With r2SCAN, we obtain for Nb₉Se₂S₂ in C2/m a net spin moment of 0.0 μB per atom. Calculations on VAl₂Ge (vanadium aluminum germanide) in I4/mmm with r2SCAN yield a net spin moment of 0.0 μB per atom. With r2SCAN, we obtain for HoBiIn₂O₆ (holmium bismuth indium oxide) in Pmc2₁ (remark: 4f moments left out) a net spin moment of 0.0 μB per atom. With r²SCANh, we obtain for La12AuTa3O28 in P2/m a net spin moment of 0.0 μB per atom. Calculations on CaCN2 in R-3m with r²SCAN+rVV10 yield a net spin moment of 0.0 μB per atom. With r²SCAN+rVV10, we obtain for CaTh2N3F in Cmcm a net spin moment of 0.0 μB per atom. Calculations on Na₂ZrCl₆ (sodium zirconium chloride) in P4₂/mnm with r²SCAN+rVV10 yield a net spin moment of 0.0 μB per atom. Calculations on intermetallic CuAl in P2₁3 with r2SCAN yield a net spin moment of 0.0 μB per atom. With r2SCAN, we obtain for YInAs2 in P3m1 a net spin moment of 0.0 μB per atom. Calculations on SrCa4O4(O2) in I4/mmm with r2SCAN yield a net spin moment of 0.0 μB per atom. With r2SCAN, we obtain for Cu₄PSe₄I in I-4 a net spin moment of 0.0 μB per atom. With r2SCAN, we obtain for Cs3InTa2F14 in P21/m a net spin moment of 0.0 μB per atom.